First-principles data

When Sc₂SiS in Cmcm is calculated with r2SCAN, the ρλ product along the least favorable axis is 29.5 ×10⁻¹⁶ Ω m². We ran r2SCAN on Hf₄SiC₂As in P6̄m2 and found that its ρλ product along the least favorable axis is 45.5 ×10⁻¹⁶ Ω m². When Ce₂Ir₂Pb in P4/mbm is calculated with r2SCAN, the ρλ product along the least favorable axis is 19.8 ×10⁻¹⁶ Ω m². We ran r2SCAN on Pd₆Ge₂As in P6̄2m and found that its ρλ product along the least favorable axis is 26.2 ×10⁻¹⁶ Ω m². When Hg₂Tl₆Sb in P6̄2m is calculated with r2SCAN, the ρλ product along the least favorable axis is 35.4 ×10⁻¹⁶ Ω m². When Zr₆Ni₂N in C2/m is calculated with r2SCAN, the ρλ product along the least favorable axis is 29.7 ×10⁻¹⁶ Ω m². When Sc₂MgCSb in P4/mmm is calculated with r2SCAN, the ρλ product along the least favorable axis is 21.2 ×10⁻¹⁶ Ω m². When Y₂RhIr in P4/mmm is calculated with r2SCAN, the ρλ product along the least favorable axis is 16.9 ×10⁻¹⁶ Ω m². When BaRhIn in P2₁/c is calculated with r2SCAN, the ρλ product along the least favorable axis is 51.8 ×10⁻¹⁶ Ω m². We ran r2SCAN on MnAg₂Au₈ in C2/m and found that its ρλ product along the least favorable axis is 12.9 ×10⁻¹⁶ Ω m² and its spin polarization of the current is 33 %. We ran r2SCAN on ordered Ti₃In₀.₇₅Al₀.₂₅ in P4/mmm and found that its ρλ product along the least favorable axis is 29.6 ×10⁻¹⁶ Ω m² and its spin polarization of the current is 6 %. We ran r2SCAN on La₃Rh₄Al₂ in C2/m and found that its ρλ product along the least favorable axis is 27.6 ×10⁻¹⁶ Ω m². We ran r2SCAN+rVV10 on EuYbHg₂Bi₄ in I4mm and found that its ρλ product along the least favorable axis is 43.5 ×10⁻¹⁶ Ω m². When BaMg₂Au₃ in Cmcm is calculated with r2SCAN, the ρλ product along the least favorable axis is 28.1 ×10⁻¹⁶ Ω m². We ran r2SCAN on BaLaPd₄In₂ in P6̄m2 and found that its ρλ product along the least favorable axis is 40.9 ×10⁻¹⁶ Ω m². When YPd₂Si in Pnma is calculated with r2SCAN, the ρλ product along the least favorable axis is 48.7 ×10⁻¹⁶ Ω m². When La₇Fe₄C₉ in C2/m is calculated with r2SCAN, the ρλ product along the least favorable axis is 132 ×10⁻¹⁶ Ω m². When Mg3Zr4 in P63/m is calculated with r2SCAN, the ρλ product along the least favorable axis is 41.0 ×10⁻¹⁶ Ω m². We ran r2SCAN+U on K3FeTe2O9 in P-3m1 and found that its ρλ product along the least favorable axis is 466 ×10⁻¹⁶ Ω m². We ran r2SCAN on Nb5Sb in Cmmm and found that its ρλ product along the least favorable axis is 18.2 ×10⁻¹⁶ Ω m². When La₂Pt₄Zn₃Ga in P4̄m2 is calculated with r2SCAN, the ρλ product along the least favorable axis is 25.2 ×10⁻¹⁶ Ω m². When AgCu₂TeS in P2₁/m is calculated with r2SCAN, the ρλ product along the least favorable axis is 50.4 ×10⁻¹⁶ Ω m². We ran r2SCAN on TaNb2C3 in C2/m and found that its ρλ product along the least favorable axis is 9.64 ×10⁻¹⁶ Ω m². When La₃NiIr₂Sn₃ in P6̄2m is calculated with r2SCAN, the ρλ product along the least favorable axis is 36.6 ×10⁻¹⁶ Ω m².